BaRh₂Ge₄S₆ in No. 61 by r2SCAN => 5p orbital population per Ba atom (occupied states) 6.0, DOS-weighted average of E − E_VBM over occupied Ba 5p states -12.40 eV, 4d orbital population per Rh atom (occupied states) 8.2, DOS-weighted average of E − E_VBM over occupied Rh 4d states -2.17 eV, 4s orbital population per Ge atom (occupied states) 1.4, DOS-weighted average of E − E_VBM over occupied Ge 4s states -8.11 eV
bismuth zinc tantalum oxide Bi₃Zn₂Ta₃O₁₄ in No. 166 by r2SCAN => 6s orbital population per Bi atom (occupied states) 1.9, DOS-weighted average of E − E_VBM over occupied Bi 6s states -8.30 eV, 6p orbital population per Bi atom (occupied states) 1.2, DOS-weighted average of E − E_VBM over occupied Bi 6p states -3.80 eV, 3d orbital population per Zn atom (occupied states) 9.9, DOS-weighted average of E − E_VBM over occupied Zn 3d states -4.72 eV
Ac₂NI₂Cl in No. 72 by r2SCAN+rVV10 => 6d orbital population per Ac atom (occupied states) 1.5, DOS-weighted average of E − E_VBM over occupied Ac 6d states -2.31 eV, 5f orbital population per Ac atom (occupied states) 0.5, DOS-weighted average of E − E_VBM over occupied Ac 5f states -2.05 eV, 2p orbital population per N atom (occupied states) 3.8, DOS-weighted average of E − E_VBM over occupied N 2p states -0.53 eV
intermetallic Sc₈PtGa₂ in No. 12 by r2SCAN => 3d orbital population per Sc atom (occupied states) 1.8, centroid of the occupied Sc 3d PDOS (EF = 0) -1.35 eV, 5d orbital population per Pt atom (occupied states) 8.9, centroid of the occupied Pt 5d PDOS (EF = 0) -4.27 eV, 4s orbital population per Ga atom (occupied states) 1.3, centroid of the occupied Ga 4s PDOS (EF = 0) -6.55 eV
C₁₃H₁₃N₃O₆ in No. 2 by r2SCAN+rVV10 => 2p orbital population per N atom (occupied states) 2.5, DOS-weighted average of E − E_VBM over occupied N 2p states -6.69 eV
intermetallic InGa₃Sn₃ in No. 176 by r2SCAN => 5s orbital population per In atom (occupied states) 1.4, centroid of the occupied In 5s PDOS (EF = 0) -4.51 eV, 5p orbital population per In atom (occupied states) 1.7, centroid of the occupied In 5p PDOS (EF = 0) -4.04 eV, 4s orbital population per Ga atom (occupied states) 1.3, centroid of the occupied Ga 4s PDOS (EF = 0) -5.20 eV
LaCmPo₆ in No. 38 by r2SCAN+rVV10 => 5d orbital population per La atom (occupied states) 2.0, centroid of the occupied La 5d PDOS (EF = 0) -2.28 eV, 4f orbital population per La atom (occupied states) 0.2, centroid of the occupied La 4f PDOS (EF = 0) -1.22 eV, per-atom curium 6d orbital population (occupied states) 2.0, centroid of the occupied Cm 6d PDOS (EF = 0) -2.77 eV
holmium nickel germanide HoNiGe₂ in No. 63 by r2SCAN => 4p orbital population per Ge atom (occupied states) 2.9, centroid of the occupied Ge 4p PDOS (EF = 0) -3.77 eV
SrRhPdSnSb in No. 129 by r2SCAN => 4d orbital population per Rh atom (occupied states) 8.5, centroid of the occupied Rh 4d PDOS (EF = 0) -2.67 eV, 4d orbital population per Pd atom (occupied states) 9.4, centroid of the occupied Pd 4d PDOS (EF = 0) -3.39 eV, 5s orbital population per Sn atom (occupied states) 1.5, centroid of the occupied Sn 5s PDOS (EF = 0) -7.55 eV
CdTi(PO4)2 in C2/m by r2SCAN => 4d orbital population per Cd atom (occupied states) 9.9, DOS-weighted average of E − E_VBM over occupied Cd 4d states -6.34 eV, 3d orbital population per Ti atom (occupied states) 1.9, DOS-weighted average of E − E_VBM over occupied Ti 3d states -4.22 eV, 3p orbital population per P atom (occupied states) 1.0, DOS-weighted average of E − E_VBM over occupied P 3p states -5.31 eV
barium yttrium palladium boride BaYPd₈B₂ in No. 191 by r2SCAN => 2p orbital population per B atom (occupied states) 2.4, centroid of the occupied B 2p PDOS (EF = 0) -4.79 eV
intermetallic Nb₂Ni₃Ru₃ in No. 47 by r2SCAN => 4d orbital population per Nb atom (occupied states) 4.2, centroid of the occupied Nb 4d PDOS (EF = 0) -3.21 eV, 3d orbital population per Ni atom (occupied states) 8.8, centroid of the occupied Ni 3d PDOS (EF = 0) -2.15 eV, 4d orbital population per Ru atom (occupied states) 7.3, centroid of the occupied Ru 4d PDOS (EF = 0) -2.84 eV